DFT results

When N substituting for O (4-fold site) in BaCO3 (Imm2) (1 in 18) is calculated with HSE06, the theoretical gap between filled and empty levels is 3.471 eV, the net spin moment of the cell is 1 μB and the largest spin moment on one atom is 0.586 μB. We ran HSE06 on a neutral selenium antisite on the lead site (next to 3 S and 3 Te) in Pb8 S3 Se1 Te4 (R-3m, No. 166) (32-atom cell, from the pure elements) (remark: doubtful: it includes the strain energy of another functional's geometry) and found that its defect formation energy is 2.11 eV. When a neutral Ne interstitial in K2HSBr (P21/m) (40-atom cell) is calculated with HSE06, the largest shift of a host atom is 0.195 Å. When Al3 Ca2 Cu1(10-10) surface (P63/mmc, No. 194) (9.7 Å film) is calculated with r2SCAN, the work function is 2.91 eV. We ran PBEsol on Pd substituting for Co (site 3 of 3) in Ti2Co3Sn2 (R3m) (1 in 12) and found that its substitution energy is -0.03 eV. When P2 Sb1 Sn4 (R-3m, No. 166) is calculated with SevenNet-0 (machine-learned potential), the elastic constant C44 is 30.50 GPa, the Poisson's ratio (Hill average) is 0.293, the longitudinal speed of sound in a polycrystal is 3.172 km/s, the transverse speed of sound in a polycrystal is 1.716 km/s and the elastic Debye temperature is 193.8 K. We ran r2SCAN on Ag1 Al6 Ga4 Li6 Pd1 (P-62m, No. 189) and found that its volume is 15.7 Å³ per atom. We ran HSE06 on antimony incorporated on the tellurium sublattice (site 2 of 2) in Cu2 La1 O2 Te2 Y1 (P4mm, No. 99) (1 in 8) and found that its theoretical widest gap near the Fermi level is 1.613 eV and its theoretical gap between filled and empty levels is 0.000 eV. When bromine incorporated on the sulfur sublattice in Hg2 S1 Te1 (I-42d, No. 122) (1 in 8) is calculated with LDA (remark: doubtful: it includes the strain energy of another functional's geometry), the substitution energy is -0.08 eV. We ran r2SCAN on the (100) surface of CdHg2SSe2 (Cmc21) (6.4 Å film) and found that its ionization potential is 6.06 eV. We ran r2SCAN on the (010) surface of Ti2Cu3Al (Cmmm) (6.3 Å film) and found that its net moment is 0.30 μB per atom. When B1 CeSb(001) surface (15.7 Å film) is calculated with LDA (VWN), the largest spin moment on one atom is 0.789 μB. When Y substituting for Zr in c-Zr3N4 (I-43d) (1 in 12) is calculated with PBEsol, the substitution energy is 1.44 eV. We ran LDA on indium incorporated on the silicon sublattice (next to 9 Si, 4 Ti and 1 W) in Si8 Ti3 W1 (C222, No. 21) (1 in 16) (remark: doubtful: it includes the strain energy of another functional's geometry) and found that its substitution energy is 1.68 eV. When a neutral tellurium-site vacancy (next to 1 V and 2 Zr) in a sheet of Te4 V1 Zr1 (36-atom cell, from the pure elements) is calculated with HSE06 (remark: doubtful: it includes the strain energy of another functional's geometry), the defect formation energy is 1.64 eV. We ran r2SCAN on a neutral barium-site vacancy in B1 Ba1 P1 Ru2 (I4mm, No. 107) (25-atom cell) (remark: doubtful: the average over energy may be far from the value at the Fermi level itself, and can even change the other way) and found that its density of states within about 0.4 eV of the Fermi level is 0.386 states/eV per atom. When zirconium incorporated on the gallium sublattice (2-fold site) in Fe1 Ga3 (P42/mnm, No. 136) (1 in 24) is calculated with PBEsol (remark: doubtful: the moment doesn't fit the electron count, so bands are partly filled on this k-mesh), the net spin moment of the cell is 0.837 μB and the largest spin moment on one atom is 0.170 μB. We ran r²SCAN+D4+SOC on silicon incorporated on the gallium sublattice (next to 1 P and 3 Sb) in Al2 Ga4 P3 Sb3 (Pm, No. 6) (1 in 8) (remark: doubtful) and found that its substitution energy is 1.21 eV. When cadmium incorporated on the calcium sublattice in Ca1 Cu3 (R-3m, No. 166) (1 in 8) is calculated with r2SCAN, the substitution energy is 1.22 eV. We ran DD-r²SCANH on palladium incorporated on the aluminum sublattice in Al1 N1 (F-43m, No. 216) (1 in 27) and found that its theoretical gap between filled and empty levels is 2.622 eV, its net spin moment of the cell is 3 μB and its largest spin moment on one atom is 1.203 μB. We ran r²SCAN+rVV10 on a neutral platinum-site vacancy in Co1 Ni1 Pt1 Si3 (R3m, No. 160) (24-atom cell, from the pure elements) (remark: doubtful: it includes the strain energy of another functional's geometry) and found that its defect formation energy is 2.01 eV. When a neutral platinum self-interstitial in Pt5 Se8 Te2 (P-3m1, No. 164) (45-atom cell) is calculated with LDA, the density of states within about 0.4 eV of the Fermi level is 0.346 states/eV per atom. We ran r2SCAN on Pt substituting for Cu in Sr2CuO3 (Immm) (1 in 5) and found that its substitution energy is 0.02 eV. We ran HSE06 on Mg1 S1 Se3 Zn3 (P3m1, No. 156) and found that its lattice constant a is 4.019 Å, its lattice constant c is 13.22 Å, its density is 4.394 g/cm³, its mean distance to the nearest neighbour is 2.438 Å and its shortest distance between two atoms is 2.351 Å. When a nanosheet of Cl1 Rh1 Te1 (C2/m, No. 12) (1 layer) is calculated with HSEsol, the mean electron mass is 0.41 electron masses. When RuPt2Al4 (R-3m) is calculated with HSE12s+SOC, the theoretical band gap is 0.00 eV. We ran HSE06 on Mo1 Ti1 V2(110) surface (F-43m, No. 216) (8.6 Å film) (remark: doubtful: it includes the strain energy of another functional's geometry) and found that its surface energy is 2.34 J/m². When Ga substituting for Si in U4Re7Si6 (Im-3m) (1 in 12) is calculated with r2SCAN, the lattice constant a is 8.224 Å, the mean distance from the doped site to its 5 nearest neighbours is 2.639 Å and the change in volume per atom is 0.323 %. We ran PBEsol on CoCu7Al2 (Pm) and found that its density is 7.774 g/cm³, its mean distance to the nearest neighbour is 2.482 Å, its lattice constant a is 4.524 Å, its lattice constant b is 2.599 Å, its lattice constant c is 10.25 Å and its β of the conventional cell is 98.69 °. We ran r²SCAN+SOC on gold incorporated on the magnesium sublattice in C2 Mg1 (P42/mnm, No. 136) (12.5% Au) and found that its net spin moment of the cell is 0.978 μB, its largest spin moment on one atom is 0.425 μB and its largest orbital moment on one atom, in size is 0.062 μB. We ran WC on LiMgN (F-43m) and found that its volume is 10.5 Å³ per atom. When a (10-10) film of Zr2NiZn3 (about 9 Å thick (on the ordered crystal's own axes)) is calculated with PBEsol, the density of states within about 0.2 eV of the Fermi level is 0.930 states/eV per atom, the spin polarisation near the Fermi level is 1.65 % and the largest spin moment on one atom is 0.381 μB.